First-principles data

ZnInGaO4 (space group R3m), substitutional Ag on the In site (Ag(In)), ordered supercell, q = 0, 2 unpaired spins by HSE06 (partly with r²SCAN force constants) + T-matrix (remark: not checked against measurements; leaves out scattering by the defect's spin or reorientation; the change in the bonds probably reaches beyond the atoms calculated; the real, disordered material conducts heat much less well) => lowest resonance frequency in phonon scattering from the phase shifts, including broad resonances 3.5 THz